Calculated properties

| Crystal | Symmetry | Method | Remark | ΔHf [eV atom⁻¹] |
|---|---|---|---|---|
| trigonal Sn2Zr2SSe7 | P3m1 | optPBE-vdW | - | -0.88 |
| cubic Cu16Ta4CdMg3 | P-43m | PET-OMAD-S (machine-learned potential) | - | 0.07 |
| hexagonal ZnPtHf | P-62m | r²SCAN | - | -0.87 |
| cubic ZnAgCr4Se8 | F-43m | GGA-PBEsol | - | -0.46 |
| NaLiTe | P4/nmm | WC | doubtful: it includes the strain energy of another functional's geometry | -0.99 |
| BaSr3S4 | P63/mmc | MACE-MPA-0 (machine-learned potential) | - | -2.01 |
| rhombohedral VBaF6 | R-3m | r²SCAN | - | -3.63 |
| rhombohedral AlCrF6 | R-3 | HSE | - | -3.39 |
| Nb4Mn4Ni4AlGa3 | P-43m | r2SCAN-L | doubtful: it includes the strain energy of another functional's geometry | -0.20 |
| triclinic Ga4Al2N2P3As | P1 | PET-OMat-S+D3(BJ) (machine-learned potential) | - | -0.39 |
| tetragonal FeRu2Ti3 | P4/mmm | HSE | doubtful: it includes the strain energy of another functional's geometry | -0.67 |
| orthorhombic GaBN2 | Amm2 | DFT-LDA | doubtful: it includes the strain energy of another functional's geometry | -0.95 |
| KGaH2 | Cmcm | PET-OMat-S (machine-learned potential) | - | -0.23 |
| Sc5CuSe2S6 | R3m | GGA-PBEsol | - | -1.69 |
| Sn6GaBi | P4/mmm | GGA-PBEsol | - | 0.02 |
| monoclinic MoHfTi2C4 | C2/m | OFR2 | doubtful: it includes the strain energy of another functional's geometry | -0.82 |
| Be2Zn4TeSe5 | Cm | r²SCAN | - | -0.75 |
| cubic AlIrTaLi | F-43m | r2SCAN+SOC | doubtful: it includes the strain energy of another functional's geometry | -0.76 |
| monoclinic Cu6Ni3CoPt2 | Cm | MACE-MPA-0 (machine-learned potential) | - | -0.01 |
| Mg4Co | C2/c | GGA-PBEsol | - | 0.08 |
| rhombohedral Al3Ga2InSb6 | R3 | r²SCAN | - | -0.23 |
| monoclinic Ti2ZrTe4 | C2/m | PET-MAD-S 1.6 (machine-learned potential) | - | -0.92 |
| trigonal TaHfCN | P3m1 | GGA-PBEsol | - | -1.17 |
| Sr6Sb3O2 | I4/mmm | MACE-MPA-0 (machine-learned potential) | - | -1.71 |